DFT results

According to r2SCAN, VW2CN2 (C2) has a volume of 10 A^3/atom.
According to MACE-MPA-0 (machine-learned potential), VFeF6 (R-3) has a volume of 15 A^3/atom.
According to vdW-DF2, Mo4 Ta1 W1 (C2/m) has a volume of 17 A^3/atom.
At the PET-OMat-S (machine-learned potential) level, CdHg2ZnS4 (Cm) (-1.5% uniaxial strain along [100]) shows a volume of 25 A^3/atom.